Measurements on Bi2FeCrO6 (phase not stated) find a spontaneous polarisation of 60 μC/cm² (film, along [001], 77 K). We ran r2SCAN+U on Bi2FeCrO6 (R3, #146) and found that its spontaneous electric polarisation (Ps) is 92.5 μC/cm2, its ferroelectric switching barrier (upper bound) is 57.2 meV atom⁻¹, its polar well depth ΔE per atom (upper bound) is 30.3 meV atom⁻¹, its upper limit of the intrinsic coercive field is 25.4 MV/cm and its energy difference ΔE (non-polar reference minus polar structure) is 30.3 meV atom⁻¹.
When Ca3Mo2O7 (Cc, #9) is calculated with r2SCAN+U, the spontaneous electric polarisation (Ps) is 13.0 μC/cm2 and the ferroelectric switching barrier (upper bound) is 22.6 meV atom⁻¹.
We ran DFT-r2SCAN on Sr3CaTi4O12 (C2, #5) and found that its spontaneous electric polarisation (Ps) is 16.0 μC/cm2, its ferroelectric switching barrier (upper bound) is 7.8 meV atom⁻¹, its polar well depth ΔE per atom (upper bound) is 7.8 meV atom⁻¹, its upper limit of the intrinsic coercive field is 10.2 MV/cm and its energy difference ΔE (non-polar reference minus polar structure) is 7.8 meV atom⁻¹.
We ran r2SCAN+rVV10 on WSe2 (P63mc, #186) and found that its spontaneous electric polarisation (Ps) is 0.0 μC/cm2, its ferroelectric switching barrier (upper bound) is 2.6 meV atom⁻¹, its polar well depth ΔE per atom (upper bound) is 2.6 meV atom⁻¹ and its energy difference ΔE (non-polar reference minus polar structure) is 2.6 meV atom⁻¹.
We ran r2SCAN+U on CaV5O7 (P21/m, #11) and found that its spontaneous electric polarisation (Ps) is 0.0 μC/cm2.
When Nd4O4Se3 (Amm2, #38) is calculated with DFT-r2SCAN (remark: 4f levels left out), the spontaneous electric polarisation (Ps) is 4.4 μC/cm2, the ferroelectric switching barrier (upper bound) is 4.5 meV atom⁻¹, the polar well depth ΔE per atom (upper bound) is 4.5 meV atom⁻¹, the upper limit of the intrinsic coercive field is 14.2 MV/cm and the energy difference ΔE (non-polar reference minus polar structure) is 4.5 meV atom⁻¹.
When CaFeOSe (Cmc21, #36) is calculated with DFT-r2SCAN, the spontaneous electric polarisation (Ps) is 18.3 μC/cm2, the ferroelectric switching barrier (upper bound) is 35.6 meV atom⁻¹, the polar well depth ΔE per atom (upper bound) is 35.6 meV atom⁻¹, the upper limit of the intrinsic coercive field is 28.2 MV/cm and the energy difference ΔE (non-polar reference minus polar structure) is 35.6 meV atom⁻¹.
We ran r2SCAN+rVV10 on Sr5OS4 (I4, #79) and found that its spontaneous electric polarisation (Ps) is 7.8 μC/cm2, its ferroelectric switching barrier (upper bound) is 5.8 meV atom⁻¹, its polar well depth ΔE per atom (upper bound) is 5.8 meV atom⁻¹, its upper limit of the intrinsic coercive field is 7.2 MV/cm and its energy difference ΔE (non-polar reference minus polar structure) is 5.8 meV atom⁻¹.